Calculated properties

At the G0W0@ωB97X-D3(BJ)//ωB97X-D3(BJ) level, gaseous Mo(CO)5(thf) (name: pentacarbonyl(tetrahydrofuran)molybdenum) (remark: not checked against measurements) shows an ionization energy of occupied level 1, counted from the highest, degenerate levels grouped of 7.3 eV, an ionization energy of occupied level 2, counted from the highest, degenerate levels grouped of 7.7 eV, an ionization energy of occupied level 3, counted from the highest, degenerate levels grouped of 11.2 eV, an ionization energy of occupied level 4, counted from the highest, degenerate levels grouped of 12.9 eV, an ionization energy of occupied level 5, counted from the highest, degenerate levels grouped of 13.1 eV and an ionization energy of occupied level 6, counted from the highest, degenerate levels grouped of 13.2 eV.
According to rev-vdW-DF2 with HSE06 band edges, Si_Se in Ge₄SeS₃ [#2] (ordered compound, μ_i set to the pure elements) (remark: not checked against measurements) has a formation energy with the Fermi level at midgap of 2.25 eV and a stable charge state q at midgap E_F of -2 e.